crystal; case; theory; remark; result
Zr-substituted InGaZnO4 (R3m, 11.1% of the Zn sublattice, 1.4×10²¹ cm⁻³); Ga and Zn ordered into separate layers, periodic impurities in the neutral charge state, lattice vectors from r2SCAN before doping, SOC off; LAK on r²SCAN geometries; the same calculation in HSE06 missed its lab check; "calculated change in the band gap (undoped host with as many electrons in jellium) 0.033 eV; rise of the absorption edge (undoped host with as many electrons in jellium) 1.894 eV; optical effective mass (undoped host with as many electrons in jellium) 0.623 m_e; unscreened plasma energy (undoped host with as many electrons in jellium) 2.46 eV"
Al-substituted Si3Ge (P-4m2, 6.25% of Ge atoms replaced, dopant density 7.5×10²⁰ cm⁻³); atomically ordered alloy, neutral dopants on a regular lattice, r2SCAN cell of the dopant-free crystal, SOC off; LAK on r²SCAN geometries; the same calculation in HSE06 missed its lab check; "calculated change in the band gap (undoped host with as many holes in jellium) 0.015 eV; optical effective mass (undoped host with as many holes in jellium) 0.360 m_e; unscreened plasma energy (undoped host with as many holes in jellium) 1.70 eV"
Te-substituted Si3Ge (P-4m2, 2.08% of Si atoms replaced, dopant density 7.5×10²⁰ cm⁻³); ordered alloy, periodic array of neutral dopants, site beside 2 Si and 2 Ge, at the undoped r2SCAN lattice, site symmetry mm2, no spin-orbit coupling; HSE06 on r²SCAN geometries; "this method missed its lab check; another form is close in energy, and other methods may prefer it"; calculated change in the band gap (undoped host with as many electrons in jellium) -0.077 eV
3C-SiC (F-43m) with Bi on 0.926% of the Si sites (4.5×10²⁰ cm⁻³); periodic array of neutral dopants, at the undoped r2SCAN lattice, no spin-orbit coupling; TASK on r²SCAN geometries; the same calculation in HSE06 missed its lab check; "calculated change in the band gap (undoped host with as many electrons in jellium) -0.014 eV; optical effective mass (undoped host with as many electrons in jellium) 0.308 m_e; unscreened plasma energy (undoped host with as many electrons in jellium) 1.42 eV"
Zr-doped β-Ga2O3 (C2/m, 8.33% of Ga sites substituted, 3.2×10²¹ cm⁻³); neutral dopant in a periodic supercell, site coordinated by 6 O, undoped r2SCAN lattice parameters, without SOC; HSE06 on r²SCAN geometries; this method missed its lab check; "calculated change in the band gap (undoped host with as many electrons in jellium) -0.297 eV; rise of the absorption edge (undoped host with as many electrons in jellium) 1.768 eV; optical effective mass (undoped host with as many electrons in jellium) 0.539 m_e; unscreened plasma energy (undoped host with as many electrons in jellium) 2.85 eV"
P63mc 4H-SiC with 2.78% As occupancy of the Si sublattice (1.3×10²¹ cm⁻³); ordered array of neutral impurities on quasi-cubic (k) sites, 4 nearest-neighbor C, pure host's r2SCAN lattice, local symmetry 3m, spin-orbit coupling neglected; DFT (r2SCAN); "the same calculation in HSE06 missed its lab check; another form is close in energy, and other methods may prefer it"; "calculated change in the band gap (undoped host with as many electrons in jellium) -0.012 eV; optical effective mass (undoped host with as many electrons in jellium) 0.443 m_e; unscreened plasma energy (undoped host with as many electrons in jellium) 2.05 eV"
InAs (F-43m) with Si on 6.25% of the As sites (1.1×10²¹ cm⁻³); periodic array of neutral dopants, at the undoped r2SCAN+rVV10 lattice, no spin-orbit coupling; TASK on r²SCAN geometries; the same calculation in HSE06 missed its lab check; "calculated change in the band gap (undoped host with as many holes in jellium) 0.024 eV; rise of the absorption edge (undoped host with as many holes in jellium) 0.595 eV; optical effective mass (undoped host with as many holes in jellium) 0.490 m_e; unscreened plasma energy (undoped host with as many holes in jellium) 1.77 eV"
zinc-blende SiC (3C, F-43m) containing 7.6×10²⁰ Bi atoms/cm³ in place of 1.56% of the Si atoms; periodic dopants in charge state q = 0, undoped lattice parameters from r2SCAN, w/o SOC; LAK on r²SCAN geometries; the same calculation in HSE06 missed its lab check; "calculated change in the band gap (undoped host with as many electrons in jellium) -0.025 eV; optical effective mass (undoped host with as many electrons in jellium) 0.350 m_e; unscreened plasma energy (undoped host with as many electrons in jellium) 1.72 eV"
Si-site-doped SiGe (F-43m) with 2.2×10²⁰ Ga atoms per cm³ (0.926% of that sublattice); atomically ordered alloy, neutral dopants on a regular lattice, r2SCAN cell of the dopant-free crystal, SOC off; TASK on r²SCAN geometries; the same calculation in HSE06 missed its lab check; "calculated change in the band gap (undoped host with as many holes in jellium) 0.005 eV; optical effective mass (undoped host with as many holes in jellium) 0.264 m_e; unscreened plasma energy (undoped host with as many holes in jellium) 1.06 eV"
3C-SiC (space group F-43m) doped with 1.5×10²¹ cm⁻³ As occupying 3.12% of the Si sites; periodic dopants in charge state q = 0, undoped lattice parameters from r2SCAN, w/o SOC; HSE06 on r²SCAN geometries; this method missed its lab check; "calculated change in the band gap (undoped host with as many electrons in jellium) -0.052 eV; optical effective mass (undoped host with as many electrons in jellium) 0.358 m_e; unscreened plasma energy (undoped host with as many electrons in jellium) 2.41 eV"
heavily doped β-Ga2O3 (C2/m) in which Hf occupies 2.5% of the Ga positions (N_Hf = 9.5×10²⁰ cm⁻³); neutral dopant in a periodic supercell, site coordinated by 6 O, undoped r2SCAN lattice parameters, without SOC; HSE06 on r²SCAN geometries; this method missed its lab check; "calculated change in the band gap (undoped host with as many electrons in jellium) -0.108 eV; rise of the absorption edge (undoped host with as many electrons in jellium) 0.978 eV; optical effective mass (undoped host with as many electrons in jellium) 0.404 m_e; unscreened plasma energy (undoped host with as many electrons in jellium) 1.80 eV"
In-site-doped InAs (F-43m) with 5.6×10²⁰ Sn atoms per cm³ (3.12% of that sublattice); regular array of uncharged dopant atoms, r2SCAN+rVV10-optimized cell of the undoped host, spin-orbit effects omitted; TASK on r²SCAN geometries; the same calculation in HSE06 missed its lab check; calculated change in the band gap (undoped host with as many electrons in jellium) -0.019 eV
SnO2:Ta (P42/mnm, 4.17% of the Sn sublattice, [Ta] = 1.1×10²¹ cm⁻³); periodic dopants in charge state q = 0, undoped lattice parameters from r2SCAN, w/o SOC; TASK on r²SCAN geometries; the same calculation in HSE06 missed its lab check; "calculated change in the band gap (undoped host with as many electrons in jellium) -0.021 eV; rise of the absorption edge (undoped host with as many electrons in jellium) 1.390 eV; optical effective mass (undoped host with as many electrons in jellium) 0.412 m_e; unscreened plasma energy (undoped host with as many electrons in jellium) 1.96 eV"
InGaZnO4 (R3m) with Y on 25% of the Zn sites (3.1×10²¹ cm⁻³); crystal with Ga and Zn in separate layers, periodic array of neutral dopants, at the undoped r2SCAN lattice, no spin-orbit coupling; TASK on r²SCAN geometries; the same calculation in HSE06 missed its lab check; "calculated change in the band gap (undoped host with as many electrons in jellium) -0.074 eV; rise of the absorption edge (undoped host with as many electrons in jellium) 1.866 eV; optical effective mass (undoped host with as many electrons in jellium) 0.649 m_e; unscreened plasma energy (undoped host with as many electrons in jellium) 2.55 eV"
Bi-substituted Si3Ge (P-4m2, 2.08% of Si atoms replaced, dopant density 7.5×10²⁰ cm⁻³); ordered alloy, periodic array of neutral dopants, site beside 2 Si and 2 Ge, at the undoped r2SCAN lattice, site symmetry mm2, no spin-orbit coupling; HSE06 on r²SCAN geometries; "this method missed its lab check; another form is close in energy, and other methods may prefer it"; calculated change in the band gap (undoped host with as many electrons in jellium) -0.038 eV
Sn-substituted InGaZnO4 (R3m, 25% of the Ga sublattice, 3.1×10²¹ cm⁻³); Ga and Zn ordered into separate layers, periodic impurities in the neutral charge state, lattice vectors from r2SCAN before doping, SOC off; TASK on r²SCAN geometries; the same calculation in HSE06 missed its lab check; "calculated change in the band gap (undoped host with as many electrons in jellium) -0.074 eV; rise of the absorption edge (undoped host with as many electrons in jellium) 1.866 eV; optical effective mass (undoped host with as many electrons in jellium) 0.649 m_e; unscreened plasma energy (undoped host with as many electrons in jellium) 2.55 eV"
Ge-substituted InGaZnO4 (R3m, 11.1% of the In sublattice, 1.4×10²¹ cm⁻³); Ga and Zn ordered into separate layers, periodic impurities in the neutral charge state, lattice vectors from r2SCAN before doping, SOC off; DFT (r2SCAN); the same calculation in HSE06 missed its lab check; "calculated change in the band gap (undoped host with as many electrons in jellium) -0.002 eV; rise of the absorption edge (undoped host with as many electrons in jellium) 1.355 eV; optical effective mass (undoped host with as many electrons in jellium) 0.465 m_e; unscreened plasma energy (undoped host with as many electrons in jellium) 2.01 eV"
InAs (F-43m) with Se on 1.56% of the As sites (2.8×10²⁰ cm⁻³); periodic array of neutral dopants, at the undoped r2SCAN+rVV10 lattice, no spin-orbit coupling; LAK on r²SCAN geometries; the same calculation in HSE06 missed its lab check; calculated change in the band gap (undoped host with as many electrons in jellium) -0.004 eV
P-doped 2H-WS2 (P63/mmc) with 2.08% of S sites substituted (7.7×10²⁰ cm⁻³); bulk layered material, ordered neutral dopants, lattice constants fixed at pristine r2SCAN+rVV10 values, SOC neglected; r²SCAN on r²SCAN+rVV10 geometries; the same calculation in HSE06 missed its lab check; "calculated change in the band gap (undoped host with as many holes in jellium) 0.009 eV; optical effective mass (undoped host with as many holes in jellium) 0.794 m_e; unscreened plasma energy (undoped host with as many holes in jellium) 1.15 eV"
InGaZnO4 (R3m) with Hf on 25% of the Zn sites (3.1×10²¹ cm⁻³); crystal with Ga and Zn in separate layers, periodic array of neutral dopants, at the undoped r2SCAN lattice, no spin-orbit coupling; TASK on r²SCAN geometries; the same calculation in HSE06 missed its lab check; "calculated change in the band gap (undoped host with as many electrons in jellium) -0.173 eV; rise of the absorption edge (undoped host with as many electrons in jellium) 2.518 eV; optical effective mass (undoped host with as many electrons in jellium) 0.762 m_e; unscreened plasma energy (undoped host with as many electrons in jellium) 3.33 eV"
B-substituted 4H-SiC (P63mc, dopant concentration 3.8×10²⁰ cm⁻³, 0.781% of Si positions); neutral impurity under periodic boundary conditions, hexagonal-layer site surrounded by 4 C, site-symmetry group 3m, cell held at the undoped r2SCAN lattice, without spin-orbit coupling; LAK on r²SCAN geometries; "the same calculation in HSE06 missed its lab check; another form is close in energy, and other methods may prefer it"; "calculated change in the band gap (undoped host with as many holes in jellium) 0.010 eV; optical effective mass (undoped host with as many holes in jellium) 1.17 m_e; unscreened plasma energy (undoped host with as many holes in jellium) 0.666 eV"
SiGe (F-43m) with Al on 1.56% of the Si sites (3.7×10²⁰ cm⁻³); ordered alloy, periodic array of neutral dopants, at the undoped r2SCAN lattice, no spin-orbit coupling; LAK on r²SCAN geometries; the same calculation in HSE06 missed its lab check; "calculated change in the band gap (undoped host with as many holes in jellium) 0.007 eV; optical effective mass (undoped host with as many holes in jellium) 0.314 m_e; unscreened plasma energy (undoped host with as many holes in jellium) 1.27 eV"
zinc-blende SiC (3C, F-43m) containing 7.6×10²⁰ Sb atoms/cm³ in place of 1.56% of the Si atoms; periodic dopants in charge state q = 0, undoped lattice parameters from r2SCAN, w/o SOC; TASK on r²SCAN geometries; the same calculation in HSE06 missed its lab check; "calculated change in the band gap (undoped host with as many electrons in jellium) -0.023 eV; optical effective mass (undoped host with as many electrons in jellium) 0.321 m_e; unscreened plasma energy (undoped host with as many electrons in jellium) 1.80 eV"
I-doped β-Ga2O3 (C2/m, 2.78% of O sites substituted, 1.6×10²¹ cm⁻³); periodic array of neutral dopants, site beside 3 Ga (1 of them tetrahedral), at the undoped r2SCAN lattice, no spin-orbit coupling; LAK on r²SCAN geometries; "the same calculation in HSE06 missed its lab check; forms that distort the whole host were lower"; "calculated change in the band gap (undoped host with as many electrons in jellium) -0.009 eV; rise of the absorption edge (undoped host with as many electrons in jellium) 1.345 eV; optical effective mass (undoped host with as many electrons in jellium) 0.482 m_e; unscreened plasma energy (undoped host with as many electrons in jellium) 2.13 eV"